First-principles data

According to r2SCAN+rVV10, C13H12N2O2 (space group Cc) has an average Bader volume per C atom of 10.1 Å³, an average Bader volume per H atom of 6.2 Å³, an average Bader volume per O atom of 18.4 Å³ and an average Bader volume per N atom of 12.5 Å³.
According to r2SCAN, Ga4Ir2Ru (space group I4/mmm) has an average Bader volume per Ru atom of 17.7 Å³, an average Bader volume per Ir atom of 19.7 Å³ and an average Bader volume per Ga atom of 12.1 Å³.
According to r2SCAN+U, F6NiPbRb2 (space group Fm-3m) has an average Bader volume per Rb atom of 25.6 Å³, an average Bader volume per Pb atom of 20.1 Å³, an average Bader volume per Ni atom of 8.7 Å³ and an average Bader volume per F atom of 15.3 Å³.
At the r2SCAN level, In2TeO6 (space group Pnnm) shows an average Bader volume per In atom of 12.0 Å³, an average Bader volume per Te atom of 8.5 Å³ and an average Bader volume per O atom of 14.6 Å³.
According to r2SCAN, Pd2Pt5Si3 (space group Cmc2_1) has an average Bader volume per Pd atom of 15.4 Å³, an average Bader volume per Pt atom of 18.5 Å³ and an average Bader volume per Si atom of 8.2 Å³.
At the r2SCAN level, Cu2Sr4Zn3 (space group C2/m) shows an average Bader volume per Sr atom of 27.2 Å³, an average Bader volume per Cu atom of 24.0 Å³ and an average Bader volume per Zn atom of 29.5 Å³.
According to r2SCAN, BaNaNbO6Ti (space group F-43m) has an average Bader volume per Na atom of 8.9 Å³, an average Bader volume per Ba atom of 20.1 Å³, an average Bader volume per Ti atom of 6.9 Å³, an average Bader volume per Nb atom of 8.8 Å³ and an average Bader volume per O atom of 13.4 Å³.
At the r2SCAN+rVV10 level, (H3O)HSO4 (space group P212121) shows an average Bader volume per H atom of 1.3 Å³, an average Bader volume per S atom of 3.5 Å³ and an average Bader volume per O atom of 15.7 Å³.
At the r2SCAN level, Au8In2Y (space group C2/m) shows an average Bader volume per Y atom of 13.4 Å³, an average Bader volume per Au atom of 20.5 Å³ and an average Bader volume per In atom of 16.3 Å³.
According to r2SCAN+rVV10, ClI2Ir (space group C2/m) has an average Bader volume per Ir atom of 17.3 Å³, an average Bader volume per I atom of 37.2 Å³ and an average Bader volume per Cl atom of 27.3 Å³.
At the r2SCAN level, Na3Lu(CO3)3 (space group Ama2) shows an average Bader volume per Na atom of 8.0 Å³, an average Bader volume per Lu atom of 11.6 Å³, an average Bader volume per C atom of 3.3 Å³ and an average Bader volume per O atom of 14.8 Å³.
According to r2SCAN+rVV10, BiSe4Tl3 (space group R-3m) has an average Bader volume per Tl atom of 27.1 Å³, an average Bader volume per Bi atom of 23.8 Å³ and an average Bader volume per Se atom of 30.6 Å³.